compound	symmetry	theory	result
tetragonal SrCaAlTaO6	I-4, no. 82	TASK	TASK-calculated energy separation between the lowest direct gap and the fundamental gap 0.00 eV
monoclinic RbAlTh2Ti2O10	P21/c, no. 14	HSE06	calculated electronic band gap 4.83 eV
triclinic La5Al3Ti3O18(011) surface	P-1, no. 2	r2SCAN	ionization potential 6.32 eV
monoclinic Cu2Mg10Zn13Te24	Pm, no. 6	r2SCAN	atomic volume 29.8 Å3/atom